Simulation summary

Formula & Symmetry & Case & Method & Remark & E_form [eV per atom] & measured \\
\hline
SrPb2Te3 & P-3m1 & - & vdW-DF2 & - & -0.98 & - \\
Cd3Hg2ZnTe6 & P3m1 & - & DFT (LDA) & - & -0.27 & - \\
Nb3VC3 & R3m & - & WC & doubtful: it includes the strain energy of another functional's geometry & -0.61 & - \\
Mn4PdPtNi4 & P4/m & - & PET-OMat-S (machine-learned potential) & - & -0.14 & - \\
Pb2SnS3 & Immm & - & SevenNet-l3i5 (machine-learned potential) & - & -0.50 & - \\
ScSiTe3 & P-31m & - & r2SCAN+D3(BJ) & - & -0.81 & - \\
Ti2Ru8Zn3InGa2 & I4/mmm & - & DFT (LDA) & doubtful: it includes the strain energy of another functional's geometry & -0.20 & - \\
Ca2LiIn3Al4 & P-4m2 & - & rVV10+SOC & doubtful: it includes the strain energy of another functional's geometry & -0.17 & - \\
Pb2Cd3SeTe4 & Immm & - & DFT-r2SCAN & - & -0.46 & - \\
Rb3NbCO8 & Cm & - & DFT-HSE06 & - & -1.80 & - \\
Mg3HgN2O & P4/mmm & - & TM & - & -1.01 & - \\
HfCo2NiSi5 & P3m1 & - & DFT-r2SCAN & - & -0.44 & - \\
K2CuAuF6 & I4/mmm & - & rSCAN & doubtful: it includes the strain energy of another functional's geometry & -2.04 & - \\
Sr2CuO2ClI & I4mm & - & DFT-PBEsol & - & -2.02 & - \\
Fe5Cd & Cmmm & - & MACE-MPA-0 (machine-learned potential) & - & 0.24 & - \\
Hf3Ta3GeSi2 & P-62m & - & DFT-HSE06 & - & -0.60 & - \\
Te4As3PSe2 & Cm & - & HSE06+D3(BJ) & doubtful: it includes the strain energy of another functional's geometry & 0.08 & - \\
K2TiBr6 & I4/m & - & DFT (LDA) & - & -1.78 & K2TiBr6 (phase not stated): formation enthalpy -1493 kJ/mol \\
LaTaN2O & Fmmm & started as C2/m & DFT (LDA) & - & -2.30 & - \\
Ge6SSe3Te2 & P3m1 & - & DFT-r2SCAN & - & -0.11 & - \\
Hf4SnS3Se7 & P3m1 & - & rev-vdW-DF2 & - & -1.23 & - \\
MnFe3N4 & Pc & - & vdW-DF-cx & doubtful: it includes the strain energy of another functional's geometry & -0.52 & - \\
ordered Mg0.8Zn0.2S & R-3m & - & DFT-PBEsol & - & -1.29 & - \\
TaMo2Se6 & Cm & - & r2SCAN+D3(BJ) & - & -0.81 & - \\
C18H10Cl2P2O4 & P2_1/c & - & rVV10 & - & -0.22 & - \\
Sr2AlTaO6 & P4/mmm & started as P4/mmm (form 2) & DFT-HSE06 & - & -3.16 & - \\
In2AlN2As & P3m1 & - & LAK & doubtful: it includes the strain energy of another functional's geometry & -0.25 & - \\
BiTaS4 & P2/m & - & r2SCAN+D3(BJ)+SOC & - & -0.77 & - \\
Sr3CdPtO6 & R-3c & - & DFT-r2SCAN & doubtful: it includes the strain energy of another functional's geometry & -2.23 & - \\
LuOBiS2 & P4/nmm & - & r2SCAN+D3(BJ) & - & -1.93 & - \\
CH3Br & Cmc2_1 & - & PBEsol+D3(BJ) & - & -0.34 & - \\
YCuS2 & P3m1 & - & OFR2 & doubtful: it includes the strain energy of another functional's geometry & -1.51 & - \\